crystal	space group	case	theory	remark	result
La3CSb	P63/mmc	-	PBEsol	-	electronic DOS in a window of about ±0.4 eV centered on the Fermi energy 0.795 states/eV per atom
Ba2LaZrO6	C2/m	neutral point defect V_O (4-fold site), 30-atom cell	PBEsol	-	electronic DOS in a window of about ±0.4 eV centered on the Fermi energy 0.704 states/eV per atom
LaGaAl	P63/mmc	Ge substituting for Al, 1 in 8	r2SCAN	-	electronic DOS in a window of about ±0.4 eV centered on the Fermi energy 0.491 states/eV per atom
Hf2FeIr2CuGa2	P-4m2	-	rVV10	-	electronic DOS in a window of about ±0.4 eV centered on the Fermi energy 0.472 states/eV per atom; spin polarization near the Fermi level 21.87 %; largest local spin magnetic moment μ_spin 0.393 Bohr magnetons
LaNiO3	Imma	neutral point defect V_La, 40-atom cell	r2SCAN	-	electronic DOS in a window of about ±0.4 eV centered on the Fermi energy 0.228 states/eV per atom; spin polarization near the Fermi level 40.66 %; net spin magnetic moment per cell 5 Bohr magnetons; largest local spin magnetic moment μ_spin 0.827 Bohr magnetons
B2 RhIn	-	point defect Si_In, 3.7% Si	HISS	-	electronic DOS in a window of about ±0.4 eV centered on the Fermi energy 0.406 states/eV per atom
Ca2MnGe2	C2/m	-	PBEsol	-	electronic DOS in a window of about ±0.4 eV centered on the Fermi energy 0.569 states/eV per atom; largest local spin magnetic moment μ_spin 3.157 Bohr magnetons
Mo6PtNi	P4/mmm	-	HSE03	-	electronic DOS in a window of about ±0.4 eV centered on the Fermi energy 0.718 states/eV per atom
Ca3LaZn8	P3	neutral point defect V_Zn (site 3 of 4), 36-atom cell	r2SCAN	-	electronic DOS in a window of about ±0.4 eV centered on the Fermi energy 0.466 states/eV per atom
T2-Ta5B2Si	-	neutral point defect B_Si, 32-atom cell	rev-vdW-DF2	-	electronic DOS in a window of about ±0.4 eV centered on the Fermi energy 0.402 states/eV per atom
hexagonal hafnium diboride	-	point defect Al_Hf, 25% Al	PBEsol+SOC	-	electronic DOS in a window of about ±0.4 eV centered on the Fermi energy 0.116 states/eV per atom
SnTe3	P4/mmm	Bi substituting for Sn, 1 in 8	SOGGA11	-	electronic DOS in a window of about ±0.4 eV centered on the Fermi energy 0.481 states/eV per atom
YTiCu6	Pmm2	-	HSE06	-	electronic DOS in a window of about ±0.4 eV centered on the Fermi energy 0.440 states/eV per atom
PuRuB4	Cmmm	point defect Sc_Pu, 1 in 4	PBEsol	not the ground state	electronic DOS in a window of about ±0.4 eV centered on the Fermi energy 0.705 states/eV per atom; spin polarization near the Fermi level 63.17 %; net spin magnetic moment per cell 13.37 Bohr magnetons; largest local spin magnetic moment μ_spin 4.077 Bohr magnetons
TaMo3S7Te	P3m1	neutral point defect Ta_i, 36-atom cell	rev-vdW-DF2	-	electronic DOS in a window of about ±0.4 eV centered on the Fermi energy 0.241 states/eV per atom
Sr3Pd4Sn7	P-1	-	HSE06	-	electronic DOS in a window of about ±0.4 eV centered on the Fermi energy 0.370 states/eV per atom
L12 Ni3Sn	Pm-3m	point defect Ge_Ni, 1 in 24	r2SCAN	-	electronic DOS in a window of about ±0.4 eV centered on the Fermi energy 0.573 states/eV per atom
Ti5Ge3	P63/mcm	-	vdW-DF3-opt1	-	electronic DOS in a window of about ±0.4 eV centered on the Fermi energy 0.772 states/eV per atom
BaCaRh2Ge2	P4mm	-	r2SCAN-L	-	electronic DOS in a window of about ±0.4 eV centered on the Fermi energy 0.514 states/eV per atom
NbWMo2	P4/mmm	neutral Mo-on-Nb antisite, 32-atom cell	PBEsol	-	electronic DOS in a window of about ±0.4 eV centered on the Fermi energy 0.491 states/eV per atom
SnGe11	C222	-	HSE06	-	electronic DOS in a window of about ±0.4 eV centered on the Fermi energy 0.012 states/eV per atom
TaW3S2Se6	Pmm2	point defect Br_Se (site 1 of 3), 1 in 12	rVV10	-	electronic DOS in a window of about ±0.4 eV centered on the Fermi energy 0.276 states/eV per atom
FeSi2	P4/mmm	Pt substituting for Si, 25% Pt	r2SCAN+SOC	-	electronic DOS in a window of about ±0.4 eV centered on the Fermi energy 0.770 states/eV per atom
Ca2Ag2Al3	C2/m	-	PBEsol	-	electronic DOS in a window of about ±0.4 eV centered on the Fermi energy 0.489 states/eV per atom
Au2Cu2Sn	P4/mbm	neutral point defect V_Cu, 30-atom cell	r2SCAN	-	electronic DOS in a window of about ±0.4 eV centered on the Fermi energy 0.271 states/eV per atom
W2NiB2	Immm	point defect Al_B, 1 in 14	SOGGA11	-	electronic DOS in a window of about ±0.4 eV centered on the Fermi energy 0.335 states/eV per atom
V3P	I-4	neutral point defect H_i, 32-atom cell	r2SCAN-L	-	electronic DOS in a window of about ±0.4 eV centered on the Fermi energy 0.818 states/eV per atom
Ba4SrIn6	P-6m2	Al substituting for In (10-fold site), 1 in 18	HSE06	-	electronic DOS in a window of about ±0.4 eV centered on the Fermi energy 0.588 states/eV per atom
Ag4Mn3Te8	R-3m	point defect Cr_Mn, 1 in 6	PBEsol	-	electronic DOS in a window of about ±0.4 eV centered on the Fermi energy 0.552 states/eV per atom; spin polarization near the Fermi level 11.03 %; net spin magnetic moment per cell 19.1 Bohr magnetons; largest local spin magnetic moment μ_spin 3.393 Bohr magnetons
NiZn6	Cmcm	neutral Zn vacancy (next to 2 Ni and 9 Zn), 28-atom cell	r2SCAN+rVV10	-	electronic DOS in a window of about ±0.4 eV centered on the Fermi energy 0.296 states/eV per atom
CeCo4B4-type YRh4B4	-	-	PBEsol	-	electronic DOS in a window of about ±0.4 eV centered on the Fermi energy 0.413 states/eV per atom
CrRu2Zn	P4/mmm	-	WC	-	electronic DOS in a window of about ±0.4 eV centered on the Fermi energy 0.888 states/eV per atom